Simulation summary

Crystal & Symmetry & Case & Theory & Remark & Result \\
\hline
amorphous Al$_{2}$O$_{3}$ with 7.2 OH/nm² & - & reaction [C5H7O2]* + Hf(NMe2)4 → NMe2* + [C5H7O2]Hf(NMe2)3* (Hf(NMe2)4 = tetrakis(dimethylamido)hafnium) at a full inhibitor layer of acetylacetone (enol) (bound by Hacac + OH* → C5H7O2* + H2O; 3.6 per nm²), less one molecule per cell,, cell footprint 1.11 nm², gas pressure set to 10 Pa & transition-state theory on ωB97M-V//r2SCAN+rVV10 & not checked against measurements; an unconfirmed saddle; one patch of a glass that a learned potential made; the slab has a lower form; with estimated vibrations & log10 of the first-order rate constant for reaction of the adsorbed species, in s⁻¹, at 250 °C -14.5 \\
hydrogen interstitial in melt-quenched amorphous InGaZnO$_{4}$ (3 K/ps) & - & Δμ = 0 relative to ½H$_{2}$, E$_{F}$ = CBM, sample 2 with 168 atoms & DD-PBE0 & a learned potential made the glass; not checked against measurements & defect formation energy at the lowest-energy site, q = +1 -0.57 eV; formation energy at the most stable site in charge state -1 (hydride only at charge -1) 0.50 eV; most-stable-site formation energy (charge -1, OH plus two adjacent trapped electrons) 0.11 eV \\
Hf(NEtMe)4 adsorbed on bare Mo(110) & - & molecular adsorption, coverage 0.65 nm⁻² & vdW-DF2 & - & shortest adsorbate–surface N–Mo distance 2.45 Å \\
baddeleyite-type hafnium(IV) oxide & - & - & rev-vdW-DF2 & not checked against measurements & Gibbs free energy of formation at 200 °C from solid Hf and O$_{2}$ gas at 1 bar (harmonic approximation) -3.338 eV atom⁻¹; Gibbs free energy of formation at 300 °C from solid Hf and O$_{2}$ gas at 1 bar (harmonic approximation) -3.274 eV atom⁻¹; Gibbs free energy of formation at 400 °C from solid Hf and O$_{2}$ gas at 1 bar (harmonic approximation) -3.210 eV atom⁻¹ \\
Σ3 (112)[1-10] symmetric tilt grain boundary in L12 Al3Sc & - & - & DFT (PBEsol) & not checked against measurements & grain-boundary energy, γ$_{GB}$ 0.891 J/m^2 \\
β-Si$_{3}$N$_{4}$(0001) (6.0 NH$_{2}$/nm², 6.0 NH/nm²) & - & F atom (in F4H2MoN; bonded to Mo) of the adsorbed product of the step N-MoF5* + NH3 → N-MoF4(NH2)* + HF (earlier: MoF6 binds at N-H and loses F as HF), coverage = 0.67/nm2 & r2SCAN+rVV10 & the product may have lower forms & d(F–Mo) 1.93 Å; height above the topmost non-hydrogen atom of the adsorbate-free surface 3.2 Å \\
Si(111) with every atop Si site capped by one H atom & - & ordered monolayer of the alkene C12H7F17 (Si-H* + R-CH=CH2 → Si-CH2CH2R*, R = 1H,1H,2H,2H-perfluorodecyl), molecular coverage 2.23 nm⁻², 2 per periodic cell & rev-vdW-DF2 & this kind of calculation missed its lab check & monolayer thickness d between the uppermost atoms of the uncoated substrate and of the molecules, neglecting H 11.4 Å \\
nitrogen-on-oxygen substitutional defect in amorphous indium-gallium-zinc oxide (In:Ga:Zn molar ratio of 4:1:1) & - & where the host O had one 2.07 Å bond to Ga and three bonds to In of 2.18, 2.19 and 2.20 Å & DFT (r2SCAN) & a learned potential made the glass; not checked against measurements, and a related check on crystals missed; one site in one model & transition level ε(−/+) measured from the VBM 0.79 eV \\
low quartz (silicon(IV) oxide) & - & substitutional Mg impurity at the Si site neighboring a substitutional S impurity at the O site, charge state 0 & DFT (r2SCAN) & - & Bader charge of one Si atom 4.4 Å from the defect center 3.22 e; Bader charge of one O atom 4.5 Å from the defect center -1.62 e \\
isolated La⁰–Hg⁰ atom pair & - & state: lowest found, energy reference: free atoms & scalar-relativistic Hartree-Fock & not checked against measurements & two-body interaction energy at 0.9 Å separation 586.2 eV; two-body interaction energy at 1 Å separation 369.1 eV; two-body interaction energy at 1.1 Å separation 236.2 eV; two-body interaction energy at 1.2 Å separation 154.3 eV; two-body interaction energy at 1.3 Å separation 103.0 eV; two-body interaction energy at 1.4 Å separation 69.99 eV \\
an O vacancy near the interface of amorphous HfO2 on amorphous InGa3Zn2O8 & - & 1.0 Å into the amorphous HfO2 from interface 1, total charge 0, reaction: the O vacancy + H2 → 2 H on its cations & DFT (r2SCAN) & one path at one site in one model; the H2 is bound to the site; not checked against measurements & back-reaction barrier, E$_{b}$,rev 1.55 eV \\
HfO$_{2}$:Sc (Pca2₁, 6.25% cation-site substitution, 1.56% of O sites vacant for charge balance) & - & (001) film, equibiaxial strain +1%, one SQS realization, cell contents Hf$_{30}$Sc$_{2}$O$_{63}$ & DFT (r2SCAN) & not checked against measurements & mean static dielectric constant at fixed strain 22.5; low-frequency dielectric constant along the growth direction at constant strain 23.2; average high-frequency dielectric constant ε$_{∞}$ 4.66; ε$_{11}$^S (static, a = long axis) 19.7; ε$_{22}$(0), electronic plus ionic, at fixed strain 24.6; clamped static relative permittivity along the polar axis c 23.2 \\
zinc-blende InP & F-43m & H on P's site & hybrid DFT (HSE06) & - & nearest-neighbour H–In distance, charge state +2 2.08 Å; H off-site displacement, q = +2 0.88 Å; nearest-neighbour H–In distance, charge state 0 1.95 Å; H off-site displacement, q = 0 1.36 Å \\
InMe3 adsorbed on Ge(100)-(2×1), with one H on each dimer atom & - & coverage 0.78 per nm², reacted: split into InC2H6 (on Ge) and CH3 (on Ge), 1 In-C bond opened & ωB97M-V//r2SCAN+rVV10 & not checked against measurements; other products may be lower & reactive adsorption energy relative to the gas-phase molecule (negative = exothermic) -0.93 eV \\
Sn single atom on defective free-standing 1H-WSe$_{2}$ monolayer with a four-atom vacancy (1 W + 3 neighbouring Se) cut from the upper side & - & adsorption from the upper side, 77 sheet atoms per supercell & r2SCAN+rVV10 & - & highest occupied molecular orbital (HOMO) energy with respect to the vacuum on the atom's side of the sheet -4.91 eV; LUMO energy referenced to vacuum at the atom-bearing face -4.51 eV \\
Al(EtCp) adsorbed on Al/Ir-terminated IrAl(110) & - & - & detailed balance with unit sticking on RPBE//rev-vdW-DF2 & the same calculation in rev-vdW-DF2 missed its lab check on binding energies & log10 k$_{des}$(200 °C) in s⁻¹ -8.9; log10 k$_{des}$(300 °C) in s⁻¹ -4.3; log10 k$_{des}$(400 °C) in s⁻¹ -1.0 \\